First-principles data

Formula	Symmetry	Functional	Remark	Computed band gap [eV]	experiment
Y(BH4)Br2	Imm2, orthorhombic	DD-r2SCANH with spin-orbit coupling	-	5.80	-
LiY2CuTe4	P3m1	r2SCAN+rVV10	-	1.06	-
Y2Ru2O7	Fd-3m	HSE	-	1.58	-
Pa2Mo2O11	R-3m, rhombohedral	HSE	-	4.64	-
HoAu3	Pm-3m	GGA-PBE	4f levels left out	0.00	-
HgPtSe3	P-31c, trigonal	HSE	-	1.21	-
rock-salt CdS	-	HSE06 with spin-orbit coupling	-	1.23	CdS (wurtzite, P63mc): band gap 2.42 eV (at Γ)
Ta2TeSe3	P3m1, trigonal	rev-vdW-DF2	-	0.00	-
Tl2WO4	P-3m1, trigonal	HSE	-	4.43	-
ReIr4Be4Si	R3m	r²SCAN	-	0.00	-
Cu5Ti2I13	P1, triclinic	HSE	-	1.02	-
PtBr2	C2/m, monoclinic	HSE06+D3	-	1.99	-
Sr2SBr2	P6_3mc, hexagonal	HSE	-	4.71	-
BaLa2S4	Cc, monoclinic	HSE	-	2.98	-
CdZn3Te4	Pm, monoclinic	HSEsol	-	1.92	-
ScZr2Cl3	C2/m	HSE	-	0.00	-